{"formula": "complex of one oxygen vacancy and 2 hydrogen atoms near the a-SiO2/a-InGaZnO4 interface", "case": "d_int = 1.6 Å (in a-SiO2, from interface #1)", "xc": "HISS", "remark": "one site in one model; shallow levels aren't counted; the passivant doesn't stay bonded at the defect; includes a wider rearrangement of the stack; its depth differs with its charge", "stable charge with the Fermi level at the VBM of amorphous InGaZnO4 [e]": 4, "stable charge with the Fermi level at the CBM of amorphous InGaZnO4 [e]": 2}
{"formula": "substitutional Cu on an Ga site with added H near the amorphous Al2O3/amorphous InGaZnO4 interface", "case": "d_int = 1.9 Å (in a-InGaZnO4, from interface #1)", "xc": "HSE06", "remark": "one site in one model; shallow levels aren't counted; includes a wider rearrangement of the stack; its depth differs with its charge", "stable charge with the Fermi level at the VBM of amorphous InGaZnO4 [e]": 3, "stable charge with the Fermi level at the CBM of amorphous InGaZnO4 [e]": 0.00}
{"formula": "a-HfO2/a-InGaZnO4 interface with a nearby oxygen vacancy", "case": "d_int = 6.3 Å (in a-InGaZnO4, from interface #1)", "xc": "HISS", "remark": "one site in one model; shallow levels aren't counted; a nearby site is lower; a lower state of another sort isn't counted; includes a wider rearrangement of the stack; a lower structure may be missing", "stable charge with the Fermi level at the VBM of amorphous InGaZnO4 [e]": 2, "stable charge with the Fermi level at the CBM of amorphous InGaZnO4 [e]": 0.00}